RuHfSr2O6 (space group I4/m, #87), biaxially strained by +1% in the (100) plane by DFT-PBEsol -> c-axis lattice parameter 8.120 angstrom, ρ 7.135 g/cc, nearest-neighbor distance averaged over all atoms 2.116 angstrom, shortest Hf–X distance (X in the first shell) 2.046 angstrom, d_max from Hf to its first coordination shell 2.063 angstrom, lattice strain perpendicular to the (100) planes -0.857 %
Cd2AsCl (space group P3m1, #156) by PET-OMat-S (machine-learned potential) -> average volume per atom 31.2 Å³/atom
AgF2 (space group Fm-3m, #225) by DFT-PBEsol -> mean density of states in a window of roughly ±0.2 eV centred on EF 2.023 states/eV per atom, average vF 1.054 10⁵ m/s
Mg2TiSnO6 (space group R3) by DFT-PBEsol -> wavenumber of the lowest-lying optical phonon at the Brillouin zone centre (negative if imaginary) 176.7 cm⁻¹, relative permittivity εr (electronic contribution, averaged over directions) 4.393, directionally averaged long-wavelength refractive index 2.096, birefringence Δn (ne − no) -0.214
HfVO4 (space group Cmmm) by BLYP -> mean density of states in a window of roughly ±0.2 eV centred on EF 0.467 states/eV per atom, spin polarization ratio near the Fermi energy 100 %, largest single-site spin moment (m_max) 1.026 Bohr magnetons
NbK3O8 (space group I-42m, #121), keeping the Rb3NbO8 lattice by HSE06@PBE -> computed lowest direct band-gap energy E_dir 5.144 eV
BiSb (space group R3m, #160), biaxially strained by +4.5% in the (11-20) plane by PET-OMat-S (machine-learned potential) -> average volume per atom 36.6 Å³/atom
Si3C2Ge (space group P3m1), at 8 GPa by GFN1-xTB (tight binding) (remark: doubtful: it relaxed to a cell whose proportions differ from the given one's by over 8%) -> mean density of states in a window of roughly ±0.2 eV centred on EF 0.306 states/eV per atom